Simulation summary

According to DFT-r2SCAN, CoIrMn$_{2}$Si$_{2}$Ti$_{2}$ in P$\bar{4}$m2, No. 115 has a linear pressure coefficient of E$_{g}$ of 0.4 meV/GPa, a calculated band gap volume deformation potential of -0.10 eV, a calculated direct-gap volume deformation potential a$_{V}$ of -0.07 eV and a modulus of hydrostatic compression of 248 GPa.